crystal & symmetry & system & functional & remark & result & measured \\
\hline
BiInSe3 & R3m & sheet, 3 layers & DFT-LDA & doubtful & electron affinity (EA) 4.83 eV & - \\
alpha-Ta (110) & - & 4.7 Å thick & CHGNet 0.3.0 (machine-learned potential) & - & surface energy 1.96 J/m2 & Ta (Im-3m): mean surface energy = 2.5 J/m² (solid at melting point) \\
tetragonal AgInSe2 & - & magnesium-for-silver substitution (Mg_Ag), 1 out of 8 & GGA-PBE & - & ΔE_sub -1.36 eV & - \\
TaRu2Al & P4/mmm & Ir substituting for Ru, 1 in 16 & revPBE & - & density of states within about 0.4 eV of the Fermi energy 0.314 states/eV per atom & - \\
MnP-type NiSi (001) & Pnma & 14.1 Å thick & GGA-PBE & - & density of states within about 0.2 eV of the Fermi energy 0.421 states/eV per atom & - \\
YSc2N3 & Immm & (010) surface, 9.4 Å film & HSE06 hybrid DFT & - & electron affinity (EA) 2.70 eV & - \\
rhombohedral PbCdTe2 (11-20) & R-3m & 4.5 Å thick & RPBE & - & ionisation energy 4.74 eV & - \\
trigonal CdZn3S2Se2 & P3m1 & - & GGA-PBE & - & bulk modulus 58 GPa & - \\